DFT results

Al3Ga3P4As2 (P-4m2), Ga-site Hg (next to 4 As), 1 in 12 | DFT (LDA) (remark: doubtful: it includes the strain energy of another functional's geometry) | energy of substitution: 1.55 eV
Mo3Al2C (P4132), In substituting for Al, 1 in 8 | DFT-PBEsol | energy of substitution: 1.06 eV
4H-ZnS, S-site Te (site 1 of 2), 1 in 16 | r²SCAN+D3(BJ)-ATM+SOC | energy of substitution: 1.57 eV
Al3InPAs3 (P3m1), P-site N (next to 3 Al and 1 In), 1 in 6 | DFT-r2SCAN | energy of substitution: 1.10 eV
HgGeSb2 (I-42d), Ge-site Al, 1 in 10 | PET-MAD-S 1.6 (machine-learned potential) | energy of substitution: -0.59 eV
Pb2CdS2Se (I4/mmm), Ga substituting for Pb, 1 in 10 | BEEF-vdW (remark: doubtful: it includes the strain energy of another functional's geometry) | energy of substitution: 0.81 eV
MoSCl3 (P-1), P substituting for S, 1 in 8 | N12 (remark: doubtful: it includes the strain energy of another functional's geometry) | energy of substitution: 0.17 eV
PtBaP2 (P2/m), Pt-site Ni, 1 in 8 | DFT-PBEsol | energy of substitution: 0.79 eV
Al8Cu3Co4Ir (Pmm2), Cu-site Pd (next to 8 Al, 5 Cu and 1 Ir), 1 in 6 | DFT-PBEsol | energy of substitution: -1.34 eV
B2 CoSi, Si-site Cu, 1 in 16 | DFT-PBEsol | energy of substitution: -0.10 eV
AgTi3S6 (P-31c), S-site P, 1 in 24 | DFT-PBEsol | energy of substitution: 1.50 eV
Cu2ZnSiSe4 (Pmn21), Ge substituting for Zn, 1 in 4 | SG4 | energy of substitution: 1.46 eV
Sn3PbTe4 (Cmmm), Te-site As (next to 2 Pb and 4 Sn), 1 in 16 | rev-vdW-DF2 | energy of substitution: 0.89 eV
Sn2Co2Cu (P2/c), Co-site Ni (11-fold site), 1 in 12 | DFT-PBEsol (remark: doubtful: it relaxed to a cell whose proportions differ from the given one's by over 8%) | energy of substitution: -0.30 eV
Ta5HfC6 (P-3m1), Hf-site Sc, 1 in 4 | PET-OMAD-S (machine-learned potential) | energy of substitution: 0.21 eV
AlIn4P4Sb (I-4m2), P-site As (next to 4 In), 1 in 12 | r²SCAN+D3(BJ)-ATM+SOC (remark: doubtful: it includes the strain energy of another functional's geometry) | energy of substitution: -0.02 eV
Cu2NaKTe2 (P-3m1), Te-site Bi, 1 in 8 | DFT (LDA) (remark: doubtful: it includes the strain energy of another functional's geometry) | energy of substitution: 1.58 eV
Cr2La2C3 (C2/m), Cr-site Mo, 1 in 8 | DFT (LDA) (remark: doubtful: it includes the strain energy of another functional's geometry) | energy of substitution: 0.32 eV
NbSnS3Se (P3m1), Pb substituting for Sn (next to 6 S), 1 in 6 | MACE-MPA-0 (machine-learned potential) (remark: doubtful: it includes the strain energy of another functional's geometry) | energy of substitution: 1.47 eV
mitrofanovite Pt3Te4 (R-3m), Li substituting for Pt (next to 3 Pt and 3 Te), 1 in 12 | DFT-HSE06 | energy of substitution: 1.00 eV
Al3Sc4N7 (Cm), N-site C (site 4 of 7), 1 in 21 | MACE-MPA-0 (machine-learned potential) | energy of substitution: 3.39 eV
Sn3Ga2Sr3 (P21/m), Sn-site Ge (9-fold site), 1 in 12 | MACE-MPA-0+D3(BJ) (machine-learned potential) | energy of substitution: 0.11 eV
RuB2 (Pmmn), B-site Ga, 1 in 16 | DFT-r2SCAN | energy of substitution: 2.21 eV
TiPd12Sn3 (P4/mmm), Sb substituting for Sn (site 2 of 2), 1 in 6 | SOGGA | energy of substitution: 0.50 eV